Calculated properties

When P2S3 in Pnma is calculated with HSEsol, the calculated E_gap is 1.32 eV.
When a slab model of the (11-20) surface of BaPdP (roughly 8 angstroms thick, using the ordered phase's crystallographic axes, outermost barium atoms replaced by lanthanum) is calculated with HISS, the calculated E_gap is 0.00 eV.
We ran DFT (r2SCAN) on LaScNi2Si2 in No. 164 and found that its calculated E_gap is 0.00 eV.
We ran DFT (r2SCAN) on Sc5In3C4S4 in No. 8 and found that its calculated E_gap is 0.00 eV.